DFT results

crystal  symmetry  measured  method  result
Be12Cr  I4/mmm  density = 2.43 g/cm³ (298 K), a = 7.234, c = 4.176 Å (ThMn12 type)  GGA-PBEsol  D_calc 2.525 g cm⁻³; avg. NN distance r_NN 2.134 Å; lattice parameter along the a axis 7.169 Å; unit-cell parameter c 4.099 Å; mean distance between the chromium site and the 20 closest atoms 2.611 Å
Al2ScIn3N6  No. 5  -  r²SCAN  D_calc 6.584 g cm⁻³; avg. NN distance r_NN 2.143 Å; lattice parameter along the a axis 5.475 Å; lattice constant b 9.482 Å; unit-cell parameter c 5.476 Å; ∠(a, c) of the conventional cell 110.6 degrees
MgPbSe2  No. 166  -  GGA-PBEsol  D_calc 6.642 g cm⁻³; avg. NN distance r_NN 2.837 Å; lattice parameter along the a axis 4.074 Å; unit-cell parameter c 20.32 Å; mean distance between the magnesium site and the 6 closest atoms 2.770 Å
Ga2ScN3  No. 186  -  GGA-PBE  D_calc 4.929 g cm⁻³; avg. NN distance r_NN 1.993 Å; lattice parameter along the a axis 3.317 Å; unit-cell parameter c 16.02 Å; mean distance between the scandium site and the 4 closest atoms 2.067 Å
Mo3Co  No. 123  -  GGA-PBE  D_calc 9.840 g cm⁻³; avg. NN distance r_NN 2.670 Å; lattice parameter along the a axis 4.288 Å; unit-cell parameter c 3.182 Å; mean distance between the molybdenum site and the 8 closest atoms 2.670 Å
ordered CdS0.2Te0.8  No. 160  -  r²SCAN  D_calc 5.529 g cm⁻³; avg. NN distance r_NN 2.749 Å; lattice parameter along the a axis 4.543 Å; unit-cell parameter c 55.68 Å; mean distance between the cadmium site and the 4 closest atoms 2.786 Å
BaAlSn  No. 187  -  r²SCAN  D_calc 4.819 g cm⁻³; avg. NN distance r_NN 3.034 Å; lattice parameter along the a axis 4.641 Å; unit-cell parameter c 5.228 Å; mean distance between the tin site and the 3 closest atoms 2.680 Å
K2Bi4S7  C2/c  -  r²SCAN  D_calc 4.961 g cm⁻³; avg. NN distance r_NN 2.654 Å; lattice parameter along the a axis 10.75 Å; lattice constant b 7.907 Å; unit-cell parameter c 17.98 Å; ∠(a, c) of the conventional cell 94.40 degrees
Zn3SSe2  No. 164  -  GGA-PBEsol  D_calc 6.106 g cm⁻³; avg. NN distance r_NN 2.579 Å; lattice parameter along the a axis 3.659 Å; unit-cell parameter c 9.055 Å; mean distance between the zinc site and the 6 closest atoms 2.597 Å
AsSbSeTe2  No. 8  -  PBE+D3(BJ)  D_calc 6.405 g cm⁻³; avg. NN distance r_NN 2.698 Å; lattice parameter along the a axis 14.62 Å; lattice constant b 4.051 Å; unit-cell parameter c 9.329 Å; ∠(a, c) of the conventional cell 94.90 degrees
beta-Si3N4  -  density = 3190 kg/m³ (β, theoretical pore-free density), a = 7.595, c = 2.902 Å (β, X-ray diffraction)  GGA-PBE  D_calc 3.129 g cm⁻³; avg. NN distance r_NN 1.745 Å; lattice parameter along the a axis 7.664 Å; unit-cell parameter c 2.927 Å; mean distance between the silicon site and the 4 closest atoms 1.747 Å
Hf3TiS8  Cmmm  -  GGA-PBEsol  D_calc 6.245 g cm⁻³; avg. NN distance r_NN 2.560 Å; lattice parameter along the a axis 7.875 Å; lattice constant b 12.31 Å; unit-cell parameter c 4.606 Å; average distance from the S site to the atoms in its nearest-neighbour shell 2.853 Å